First-principles data

Compound & Case & Functional & Remark & log₁₀ of the net reaction rate per surface site (s⁻¹) at 150 °C, side reactions ignored & log₁₀ of the net reaction rate per surface site (s⁻¹) at 250 °C, side reactions ignored & log₁₀ of the net reaction rate per surface site (s⁻¹) at 350 °C, side reactions ignored \\
\hline
amorphous HfO2 with 6.7 OH per nm² & reaction O-H* + HfCpCl3 → O-Hf(C5H5)Cl2* + HCl (HfCpCl3 = trichloro(cyclopentadienyl)hafnium) at a full inhibitor layer of acetic acid (bound by AcOH + OH* → C2H3O2* + H2O; 6.7 per nm²), less one molecule per cell,, 1.19 nm² cell, gas at 10 Pa & transition-state theory on rev-vdW-DF2//r2SCAN+rVV10 & not checked against measurements; a surface atom is drawn up, over an unknown barrier; from a constrained structure, not a true saddle; one patch of a glass that a learned potential made; with estimated vibrations & -19.4 & -16.3 & -14.1 \\